Calculated properties

When a neutral Ge atom interacting with a neutral Lu atom in vacuum (head-on impact, CM-frame energies, lowest electronic state obtained) is calculated with scalar-relativistic Hartree-Fock (remark: not checked against measurements), the distance of closest approach (at 1000 eV) is 0.660 Å and the distance of closest approach (at 3000 eV) is 0.4834 Å.

When Ba-alloyed SrTiO$_3$ perovskite with 3 Ba on the Sr sublattice per 4 formula units (lowest arrangement found, (001) film clamped to the lattice of SrMoO3, space group Pm, pseudocubic axes a ≤ b) is calculated with GGA-PBEsol (remark: the same calculation in r2SCAN+rVV10 missed its lab check; for one orientation of the dopants; the cell is polar, so this may be a frozen ferroelectric's response; r2SCAN+rVV10 missed a lab check of how strain shifts anatase's soft mode; omits the quantum motion that keeps real SrTiO3 non-polar), the soft-mode frequency along a is 124 cm-1, the soft-mode frequency along b is 124 cm-1, the soft-mode frequency along c is 157 cm-1, the soft-mode share of the ionic permittivity along a is 0.10, the soft-mode share of the ionic permittivity along b is 0.10 and the soft-mode share of the ionic permittivity along c is 0.25.

When Zr on Ru's site in hcp Ru [P63/mmc] is calculated with GGA-PBEsol (remark: this method missed its lab check), the lowest principal value of the elastic dipole (positive if it expands the crystal) is 12.6 eV, the middle principal value of the elastic dipole (positive if it expands the crystal) is 12.6 eV and the highest principal value of the elastic dipole (positive if it expands the crystal) is 16.8 eV.

We ran LC-ωPBE-D3(BJ)/SMD//B3LYP-D4 on aqueous-phase Si–N bond breaking by H3PO4 in silicon nitride modeled by the Si(NH2)3-NHSi(OH)3 cluster (3 additional explicit water molecules, 1 M etchant, associative mechanism) (remark: this method missed its lab check; probably overstates the barrier, as another protonated group would leave first; ωB97M-V's Si-N barriers are far below those from measured etch rates) and found that its Gibbs energy barrier at 25 °C (largest rise from the reactants or any minimum reached first) is 50.0 kJ/mol and its log10 of the Eyring rate per bond in s⁻¹ (25 °C, 1 mol/L of etchant) is 4.0.

We ran HSE on V_O near the a-HfO$_2$/a-InGa$_3$Zn$_2$O$_8$ interface (a-HfO$_2$ side of interface 1, d = 2.0 Å) (remark: one site in one model; one charge is only metastable; this method missed its lab check) and found that its transition level above valence band of amorphous InGa3Zn2O8 (+1/0) is 4.06 eV.

When the gas-phase dissociative ionization e⁻ + AlH2(SiMe3) → AlH(SiMe3)⁺ + H + 2 e⁻ is calculated with B2GP-PLYP-D3(BJ)//ωB97X-D3(BJ) (remark: not checked against measurements), the thermochemical threshold energy at 0 K is 9.36 eV.

When gaseous In(NCO)3 (name: tris(isocyanato)indium) is calculated with ωB97M-V//ωB97X-D3(BJ), the N 2p share of the orbital emptied by vertical ionization is 60 %, the O 2p share of the orbital emptied by vertical ionization is 35 % and the root-mean-square radius of the orbital emptied by vertical ionization is 2.3 Å.

We ran r²SCAN on an O atom (neighbours Zn at 1.87 Å (which has 3 O), Zn at 1.95 Å (4 O), Ga at 2.04 Å (3 O); 2.96 Å from the defect) at an O vacancy (charge 0; the missing O was bonded to 1 In and 2 Ga; nearest metals Ga at 1.5 Å, In at 1.9 Å, Ga at 2.7 Å, Zn at 3.2 Å and Zn at 3.3 Å) in amorphous InGaZnO$_4$ with a low mass density of 4.75 g cm⁻³ (remark: such values missed their lab check; a learned potential made the glass) and found that its quadrupole coupling C_Q of ¹⁷O is 3.22 MHz and its field-gradient asymmetry η is 0.60.